Calculated properties

At the r2SCAN level, O_i near the Al2SiO5/GaN(0001) interface (5.4 Å into the GaN from interface 2, the N face, (000-1), of GaN against Al2SiO5, bonded to 4 Ga at charge +2, bonded to 3 Ga at charge -2) (remark: one site in one model; a metastable level in HSE06; the same calculation in HSE06 missed its lab check) shows a Fermi level position above the GaN VBM where the stable charge state changes between -1 and -2 of 1.64 eV.
At the HSE06 level, a Si dangling bond (backed by three N) with P in place of the Si near the interface of Si3N4 on the polar faces of GaN (5.1 Å into the amorphous Si3N4 from interface 2, the N face, (000-1), of GaN against Si3N4) (remark: one site in one model; the defect moves or rebonds away from this site; this method missed its lab check) shows a Fermi level position above the GaN VBM where the stable charge state changes between +2 and 0 of 1.05 eV.
According to TASK, the Ga_Si defect near the interface of SiO2 with the polar faces of GaN (depth 2.0 Å in a-SiO2 from interface 1 with the Ga face (0001) of GaN, site with 4 O neighbours) (remark: one site in one model; the same calculation in HSE06 missed its lab check) has a Fermi level position above the GaN VBM where the stable charge state changes between 0 and -1 of 0.17 eV.
According to HSE06, an N vacancy plus F close to the interface between Al2O3 and the (0001) face of GaN (depth 0.9 Å in the GaN, N-polar (000-1) face against Al2O3, interface 2) (remark: one site in one model; this method missed its lab check) has a Fermi level position above the GaN VBM where the stable charge state changes between +2 and 0 of 2.72 eV.
According to HSE06, an O vacancy near the interface of HfO2 on GaN(0001) (1.9 Å into the amorphous HfO2 from interface 2, the N face, (000-1), of GaN against HfO2, at a site bonded to 2 Hf) (remark: one site in one model; one charge is only metastable; the glass itself may hold the carrier; a nearby site is lower; a lower state of another sort isn't counted; includes a wider rearrangement of the stack; not converged with the cell's size; a lower structure may be missing; this method missed its lab check) has a Fermi level position above the GaN VBM where the stable charge state changes between +2 and +1 of 3.85 eV, a CTL (+2/+1) depth below the GaN CBM of -0.64 eV, an E(+2/+1) − EV, with EV of amorphous HfO2 of 4.63 eV and a separation between the amorphous HfO2 conduction-band edge and the +2/+1 trap level, EC − Et of 0.92 eV.